Crystal & System & Theory & Remark & Reaction energy to the adsorbed products, relative to the separated reactants [eV] & Reaction energy to the fully separated products, referenced to the separated reactants [eV] \\
\hline
amorphous HfO$_{2}$ with 6.7×10¹⁴ OH/cm² & reaction O-H* + HfCl4 → O-HfCl3* + HCl at a full inhibitor layer of p-toluidine (bound by toluidine + OH* → C7H8N* + H2O; 4.2 per nm²), 1.19 nm² cell & r²SCAN+rVV10 & not checked against measurements; one patch of a glass that a learned potential made; other bonds change too & 0.33 & 0.72 \\